Calculated properties

Pca2_1 ZrO2 with 12.5 cat.% Y filling consecutive cation layers one by one along the a axis and compensating V_O on 3.12% of O sites (fully relaxed Zr28Y4O62 supercell) was studied in LDA (remark: the polar phase is strongly distorted), where its mean static dielectric constant at fixed strain equals 27.0, its ⟨ε_∞⟩ equals 5.31, its static dielectric constant for E ∥ a (long axis), clamped cell equals 22.0, its ε_22(0), electronic plus ionic, at fixed strain equals 29.3 and its static dielectric constant along the polar c axis at fixed strain equals 29.7.
Within CCSD(T)-corrected RPA+rSE//r2SCAN+rVV10, NH3 adsorbed on Si(100)-(2×1) with one NH2 and one H per dimer, all NH2 on the same side of the row (not dissociated, surface concentration 0.85E14 cm-2) (remark: not checked against measurements) is found to have an electronic adsorption energy ΔE_ads, exothermic negative of -0.38 eV.
Within rev-vdW-DF2, the elementary step *SiCl2OCH(CH2N(CH3)2)(CH3) → *SiClOCH(CH2N(CH3)2)(CH3) + *Cl over NiSi2(111) (Si-terminated) (remark: this method missed its lab check) is found to have an activation barrier relative to the adsorbed reactant of 0.90 eV.
One CH4 molecule in normal-density amorphous SiO2 generated by bond switching (most stable site in a single supercell, center 3.2 Å from the nearest unperturbed host atom, shortest guest–host distance d(H–O) = 2.65 Å, static) was studied in r2SCAN+rVV10 (remark: the glass is a bond-switching model), where its harmonic wavenumber ν̃ of the highest-frequency guest mode in a rigid glass matrix equals 3140 1/cm, its 2nd highest harmonic frequency of the guest (host atoms fixed) equals 3130 1/cm, its harmonic vibrational frequency of the guest's 3rd highest mode with the glass atoms frozen equals 3120 1/cm, its 4th highest harmonic eigenfrequency of the guest with the glass immobilised equals 3010 1/cm, its 5th highest harmonic eigenfrequency of the guest with the glass immobilised equals 1540 1/cm and its 6th highest harmonic eigenfrequency of the guest with the glass immobilised equals 1540 1/cm.
Within LDA, TiO2 in the rutile structure ((100) film strained 50% of the way to the lattice of WO2, space group Pnnm) (remark: not checked against measurements) is found to have a strain energy E_strain relative to the zero-stress cell of 39.7 meV per formula unit, a mean of the two in-plane principal stresses (tension taken as positive) of -3.9 GPa, an in-plane lattice-mismatch strain via basal parameter a (negative if compressive) of 3.38 % and an in-plane misfit strain from the c lattice constant (tensile positive) of -2.81 %.
An O atom (bonded to 1 In, 1 Ga and 1 Zn; 3.07 Å from the defect) at interstitial H (charge -1; as H on metal; nearest metals Zn at 1.6 Å, Zn at 1.8 Å, In at 2.7 Å, Zn at 3.2 Å and Zn at 3.6 Å) in amorphous InGaZnO4 generated with a cooling rate of 270 K/ps was studied in r²SCAN (remark: such values missed their lab check; a learned potential made the glass; the structure isn't a minimum in HSE06; usually not the lowest form at this charge), where its ¹⁷O quadrupolar coupling constant C_Q equals 4.31 MHz and its quadrupole asymmetry parameter η equals 0.80.
Within r²SCAN, Ni on Al's site in Al3Sc (Pm-3m) (rich limits set by the pure elements or spontaneous vacancies, ignoring other compounds) (remark: not checked against measurements) is found to have an E_sol(Ni), Al-rich, μ_Ni = E_bulk(Ni) of -0.21 eV and an E_sol(Ni), Sc-rich, μ_Ni = E_bulk(Ni) of -0.86 eV.
Within r²SCAN, an O atom (bonded to 3 In and 1 Zn at 1.89 to 2.44 Å) in a-In–Ga–Zn–O with cation ratio In:Ga:Zn = 3:2:1 (undefected host, quenched structure no. 2) (remark: such values missed their lab check; a learned potential made the glass) is found to have a ¹⁷O quadrupolar coupling constant C_Q of 3.88 MHz and a quadrupole asymmetry parameter η of 0.29.
Within rev-vdW-DF2//r2SCAN+rVV10, the ligand transfer F* + AlCl(CH3)2 → CH3* + AlFCl(CH3), which hands CH3 to a top Zr atom (originally bonded to 6 F; already with 2 CH3 in place of as many F) on β-phase ZrF4(100) (1.54 nm² supercell) (remark: not checked against measurements; the ligand ends on another atom) is found to have a reaction energy from the separated reactants to the separated products of 1.20 eV and a desorption energy of the gaseous reaction product of 0.57 eV.
Within r2SCAN+rVV10, B_Se in free-standing monolayer InSe (remark: such values missed their lab check) is found to have an ε(0/-) − E_v of 1.16 eV, an E_c − ε(0/-) of 0.91 eV and a position of the 0/-1 defect transition level relative to E_vac of -5.11 eV.
Within TASK on r2SCAN+rVV10 geometries, (001)-oriented polar orthorhombic ZrO2 (space group Pca2_1) between short-circuited (111)-oriented platinum electrodes (MFM stack with abrupt interfaces, single-domain FE of 8 cation layers, FCC platinum strained to the FE lattice, P counted from nonpolar cubic fluorite) (remark: the same calculation in HSE06 missed its lab check; the electrode is strained by up to 5.3%; an electrode reconstructed) is found to have an n-type Schottky barrier with polarisation pointing away from the interface of 3.05 eV, an electron SBH at the interface on the head side of the polarization vector of 3.16 eV, a p-type Schottky barrier with polarisation pointing away from the interface of 2.04 eV and an E_F − E_V at the interface that the polarisation points towards of 1.93 eV.
Within r2SCAN+rVV10, Ga-doped m-Hf0.5Zr0.5O2 (P21/c), 6.25 cat% Ga, with 1.56% compensating O vacancies (lattice-matched to the polar phase's (001) plane under +2% biaxial strain, own minimum-energy orientation, cation disorder from a single Hf15Zr15Ga2O63 SQS) is found to have a mean Bader charge on Ga atoms of 2.00 e, a mean Bader charge on Hf atoms of 2.72 e, a mean Bader charge on Zr atoms of 2.68 e and a mean Bader charge on O atoms of -1.35 e.